First-principles data

Crystal, Case, Theory, Remark, Result
InGaZnO4 (R3m) with Se on 11.1% of the Ga sites (1.4×10²¹ cm⁻³), "crystal with Ga and Zn in separate layers, periodic array of neutral dopants, at the undoped r2SCAN lattice, site symmetry m, no spin-orbit coupling", HSE06 on r2SCAN geometries, "not checked against measurements; another form is close in energy, and other methods may prefer it", energy shift of the lowest minority-spin split CBM level relative to the undoped host -2.704 eV; minority-spin spectral weight of the lowest CBM sublevel 15 %; doping-induced conduction-band-edge shift ΔEc for the second-lowest split component (minority spin) 0.367 eV; spectral weight of the second-lowest CBM-derived level (minority spin) 80 %
"Ta_Hf-doped HfS2 (P-3m1) at 2.08% site fraction, 3.1×10²⁰ Ta/cm³", "bulk layered host at its undoped r2SCAN+rVV10 lattice constants, regularly spaced neutral dopants, without spin-orbit effects", LAK on r2SCAN+rVV10 geometries, not checked against measurements; its carriers are neither clearly free nor bound; the conduction band edge is ill-defined, doping-induced conduction band edge shift ΔEc for the lowest split level (majority spin) -0.204 eV; lowest majority-spin CBM sublevel spectral weight 37 %; doping-induced shift of the second-lowest sublevel of the split conduction band edge (majority spin) 0.043 eV; majority-spin weight of the second-lowest level split from the CBM 56 %